Simulation summary

When the gas-phase ion-pair formation e⁻ + Ru(PhEt)(C4H6) → Ru(C4H6)⁻ + PhEt⁺ + e⁻ (PhEt: ethylbenzene, ligand: butadiene) is calculated with B2GP-PLYP-D3(BJ)//ωB97X-D3(BJ) (remark: not checked against measurements), the thermochemical reaction threshold ΔE(0 K) is 11.88 eV.
When the surface reaction HfCl3(a) → HfCl2(a) + Cl(a) on the Si termination of HfSi(210) (unit cell axes b < c < a) is calculated with harmonic transition-state theory on RPBE//rev-vdW-DF2, the log10 of the forward rate constant in s⁻¹ at 200 °C is 1.0, the log10 of the forward rate constant in s⁻¹ at 300 °C is 3.0, the log10 of the forward rate constant in s⁻¹ at 400 °C is 4.4 and the log10 of the backward rate constant in site⁻¹ s⁻¹ at 300 °C and unit coverages is 8.4.
When the gas-phase reaction WO2(OEt)2 → WO2(OEt) + OEt is calculated with ωB97M(2)//PBE0-D3(BJ) (remark: not checked against measurements), the ΔH_diss(298 K) of the bond is 447.6 kJ/mol.
When the reaction TaCl5 → TaCl4* + Cl* at a full inhibitor layer of butanethiol (bound by BuSH → C4H9S* + ½ H2; 6.1 per nm²), less one molecule per cell, on bare Cu(111) slab (1.48 nm² supercell, gas pressure 10 Pa) is calculated with transition-state theory on r²SCAN+rVV10 (remark: not checked against measurements; the product can fall back, so it assumes a further step that takes 1 s; with estimated vibrations), the lg(r_net / s⁻¹) per site, competing pathways excluded, T = 250 °C is -15.2, the lg(r_net / s⁻¹) per site, competing pathways excluded, T = 400 °C is -14.6 and the lg(r_net / s⁻¹) per site, competing pathways excluded, T = 550 °C is -14.3.
When the In_Ga defect in GaP (charge state 0, 1×10²⁰ defects per cm³) is calculated with PBEsol (partly with r²SCAN force constants) + T-matrix and Boltzmann transport (remark: the same calculation in r2SCAN missed its lab check), the κL at 200 K is 72.3 W m⁻¹ K⁻¹, the κL at 400 K is 37.0 W m⁻¹ K⁻¹ and the κL at 600 K is 25.0 W m⁻¹ K⁻¹.
When TaF5 adsorbed on a bare NiSi(010) slab, Pnma convention with the shortest lattice constant along b (coverage 0.89 per nm², reacted: split into TaF4 (on Si) and F (on Si), 1 Ta-F bond opened) is calculated with vdW-DF2 (remark: not checked against measurements; the thin slab distorts; counts from the monomer, though the vapour can be largely dimers; other products may be lower), the energy of reactive adsorption from the gas phase, negative for exothermic adsorption is -2.17 eV.
We ran PBE0-D3(BJ)//ωB97X-D3(BJ) on the gas-phase dissociative ionization e⁻ + Ru(allyl)2(CO) → Ru(allyl)2 + CO⁺ + 2 e⁻ (remark: not checked against measurements; a ground state's spin is unsure) and found that its thermochemical reaction threshold ΔE(0 K) is 16.03 eV.
When the reaction O-H* + HfCp(NMe2)3 → O-Hf(C5H5)(NMe2)2* + HNMe2 (HfCp(NMe2)3 = (cyclopentadienyl)tris(dimethylamido)hafnium) at a full inhibitor layer of butylamine (bound by BuNH2 + OH* → C4H10N* + H2O; 4.2 per nm²) on OH-terminated amorphous HfO2 (6.7 OH nm⁻²) (surface cell area 1.19 nm²) is calculated with ωB97M-V//r²SCAN+rVV10 (remark: not checked against measurements; a higher saddle may lie on the way; from a constrained structure, not a true saddle; one patch of a glass that a learned potential made; the true top may be higher), the transition-state energy relative to the separated reactants is 2.08 eV, the reaction barrier from the adsorbed state is 3.08 eV and the change in transition-state energy due to the inhibitor (inhibited − uninhibited, most favorable site on each) is 3.89 eV.